We ran r²SCAN on Ti2NbMo2 (R-3m) and found that its molybdenum electric field gradient (EFG) asymmetry parameter is 0.00, its Mo quadrupolar coupling constant CQ (absolute value) is 1.36 MHz and its highest-frequency Mo NQR line is 0.409 MHz.
When Hf2ZrCoCu2Al3 (Amm2) is calculated with r²SCAN, the mean atomic volume is 15.9 A^3/atom.
When 2H-NbS2 (P63/mmc) is calculated with r2SCAN+rVV10, the S quadrupolar coupling constant CQ (absolute value) is 6.02 MHz and the highest-frequency S NQR line is 3.01 MHz.
When SrLaAgS3 (Pnma) is calculated with r2SCAN+rVV10, the electric field gradient (EFG) Vzz at silver nuclei is 2.03 ×10²¹ V/m², the silver electric field gradient (EFG) asymmetry parameter is 0.96, the electric field gradient (EFG) Vzz at strontium nuclei is -1.88 ×10²¹ V/m², the strontium electric field gradient (EFG) asymmetry parameter is 0.25, the Sr quadrupolar coupling constant CQ (absolute value) is 13.9 MHz and the highest-frequency Sr NQR line is 2.30 MHz.
When ScAu5Zn4 (P4/mmm) is calculated with r²SCAN, the real dielectric function ε1(633 nm) is -11 and the imaginary part of the dielectric constant at a wavelength of 633 nm is 12.
We ran r2SCAN+U on Zn2FeCr3O8 (R-3m) and found that its electric field gradient (EFG) Vzz at zinc nuclei is 0.20 ×10²¹ V/m², its zinc electric field gradient (EFG) asymmetry parameter is 0.80, its Zn quadrupolar coupling constant CQ (absolute value) is 0.596 MHz, its highest-frequency Zn NQR line is 0.163 MHz, its electric field gradient (EFG) Vzz at iron nuclei is -1.59 ×10²¹ V/m² and its iron electric field gradient (EFG) asymmetry parameter is 0.13.
We ran r²SCAN on Mn2CuZn6 (P6/mmm) and found that its calculated VBM–CBM gap is 0.00 eV.
We ran r2SCAN + SOC on double perovskite Ba2MnWO6 (Fm-3m) and found that its MAE/V is -0.059 MJ/m³ and its MCA energy is -0.051 meV per magnetic atom.
When Ga3Ge (Fm-3m) is calculated with r²SCAN (remark: elastically unstable), the 11 component of the elastic stiffness tensor in Voigt notation is 51.7 GPa, the 12 component of the elastic stiffness tensor in Voigt notation is 63.8 GPa and the 44 component of the elastic stiffness tensor in Voigt notation is 4.9 GPa.
We ran r²SCAN on EuMgPd (Pnma) and found that its D(EF) is 0.59 per eV per atom.
When La3Hg2 (I4/mmm) is calculated with r²SCAN, the CIE 1976 lightness is 85, the CIE a* is -2, the yellowness (b*) is 4 and the metric chroma C*ab is 5.
When C38H18O12S2 (P-1) is calculated with r2SCAN+rVV10, the mean atoms-in-molecules (AIM) charge on C is 0.17 e, the mean atoms-in-molecules (AIM) charge on H is 0.12 e, the mean atoms-in-molecules (AIM) charge on O is -1.28 e and the mean atoms-in-molecules (AIM) charge on S is 3.27 e.
We ran HSE06 on Rb2PbHgF6 (Fm-3m) and found that its calculated smallest valence-to-conduction band separation at the same k-point is 4.17 eV, its calculated band gap in the presence of spin-orbit coupling is 3.21 eV and its calculated smallest direct gap including spin–orbit coupling (SOC) is 4.06 eV.
We ran r2SCAN+rVV10 on SrB2O(OH)6·2H2O (P-1) and found that its conduction-band effective mass is 0.55 m0.
We ran r2SCAN+rVV10 on KTlTcCl6 (P-31c) and found that its density of states effective mass for electrons is 18 m0, its effective density of states in the conduction band at 300 K is 1.8e+21 cm⁻³, its energy separation to the next conduction band of the same spin is 0.00 eV, its effective mass of holes is 3.1 m0, its hole DOS effective mass is 4.3 m0 and its effective density of states at the valence band edge at 300 K is 2.2e+20 cm⁻³.
We ran r²SCAN on NbW6Mo3 (P21/m) and found that its Fermi-level DOS projected onto Nb 4d orbitals (per eV per Nb atom) is 0.35, its Fermi-level DOS projected onto W 5d orbitals (per eV per W atom) is 0.32 and its Fermi-level DOS projected onto Mo 4d orbitals (per eV per Mo atom) is 0.36.